[r2SCAN] Nb3Au2 (I4/mmm), +1.5% uniaxial strain along [100]: density of states within about 0.2 eV of the Fermi level = 0.649 states/eV per atom, energy relative to the unstrained cell = 1.769 meV/atom, uniaxial stress, positive in tension = 1.964 GPa
[r2SCAN+SOC] Hf4RhCu (#123): density of states within about 0.2 eV of the Fermi level = 0.555 states/eV per atom
[r2SCAN] BaCa (#227) (remark: doubtful): density of states within about 0.2 eV of the Fermi level = 1.164 states/eV per atom, mean Fermi velocity = 2.314 10⁵ m/s
[PBEsol+SOC] AgIn2 (#225), same cell size and shape as CuIn2: density of states within about 0.2 eV of the Fermi level = 0.320 states/eV per atom, mean Fermi velocity = 12.85 10⁵ m/s
[HSE06] Co2MnNiB2 (#42), under +1.5% shear between [001] and [100]: density of states within about 0.2 eV of the Fermi level = 0.141 states/eV per atom, spin polarisation near the Fermi level = 63.43 %, largest spin moment on one atom = 3.631 μB, energy relative to the unstrained cell = 0.879 meV/atom, shear stress = 2.043 GPa
[HSE06] La2InNiB2N2 (P-4m2): density of states within about 0.2 eV of the Fermi level = 0.271 states/eV per atom
[rev-vdW-DF2] TiAl2Si (#63): density of states within about 0.2 eV of the Fermi level = 0.318 states/eV per atom
[LDA] CdSc2Ag (P4/mmm): density of states within about 0.2 eV of the Fermi level = 1.046 states/eV per atom, mean Fermi velocity = 2.648 10⁵ m/s
[optB88-vdW] ScZrP2 (#166): density of states within about 0.2 eV of the Fermi level = 0.395 states/eV per atom, mean Fermi velocity = 6.116 10⁵ m/s
[HSE06] MoIr2Cu (#139): density of states within about 0.2 eV of the Fermi level = 0.358 states/eV per atom, mean Fermi velocity = 6.951 10⁵ m/s
[r2SCAN] Ti4GaC2P (#187): density of states within about 0.2 eV of the Fermi level = 0.473 states/eV per atom
[PBEsol] LaAuCu4 (#216): density of states within about 0.2 eV of the Fermi level = 0.489 states/eV per atom, shear modulus (Hill average) = 37.16 GPa, Young's modulus (Hill average) = 101.3 GPa, elastic constant C11 = 172.9 GPa, elastic constant C12 = 98.18 GPa, elastic constant C44 = 37.04 GPa
[HSE06] HfTiMnNi (#99), same cell size and shape as HfTiMnRh: density of states within about 0.2 eV of the Fermi level = 0.527 states/eV per atom, mean Fermi velocity = 4.023 10⁵ m/s
[HSEsol] HfTa3CN3 (#221), same cell size and shape as HfZr3CN3: density of states within about 0.2 eV of the Fermi level = 0.365 states/eV per atom
[HSE06] Nb4Ni (#69): density of states within about 0.2 eV of the Fermi level = 0.815 states/eV per atom
[OFR2] Sn7C (#6), under +3.6% shear between [001] and [010]: density of states within about 0.2 eV of the Fermi level = 0.222 states/eV per atom
[M11-L] Zr3N2 (#160): density of states within about 0.2 eV of the Fermi level = 0.573 states/eV per atom
[HSE06] MgYScPt2 (I-4m2), +1.5% biaxial strain in the (001) plane: density of states within about 0.2 eV of the Fermi level = 0.520 states/eV per atom, energy relative to the unstrained cell = 3.641 meV/atom, mean in-plane stress, positive in tension = 1.914 GPa
[HSE06] ZrMoGe2Si2 (C2/m): density of states within about 0.2 eV of the Fermi level = 0.247 states/eV per atom
[r2SCAN] Li3ScAs2 (#164): density of states within about 0.2 eV of the Fermi level = 0.030 states/eV per atom
[rev-vdW-DF2] ScSi (#62), same cell size and shape as TiSi: density of states within about 0.2 eV of the Fermi level = 0.542 states/eV per atom
[OFR2] SrYAl4 (#216), ε_biax = -1% in the (110) plane: density of states within about 0.2 eV of the Fermi level = 0.565 states/eV per atom, energy relative to the unstrained cell = 2.267 meV/atom, mean in-plane stress, positive in tension = -1.565 GPa
[BEEF-vdW] Ta2Cu3IrAl2 (P4mm), on the lattice of Ta2Ru3IrAl2: density of states within about 0.2 eV of the Fermi level = 0.630 states/eV per atom
[HSE06] Zr3GaC (#221): density of states within about 0.2 eV of the Fermi level = 0.358 states/eV per atom, shear modulus (Hill average) = 86.35 GPa, Young's modulus (Hill average) = 216.8 GPa, elastic constant C11 = 308.1 GPa, elastic constant C12 = 67.78 GPa, elastic constant C44 = 69.06 GPa